NbTiS₃Se (space group P3m1) by rev-vdW-DF2 -> ρ 4.424 g/cm^3, mean nearest-neighbour distance 2.477 Å, unit cell dimension a 3.363 Å, unit cell dimension c 24.22 Å, mean bond length between the Nb site and its 6 nearest neighbours 2.511 Å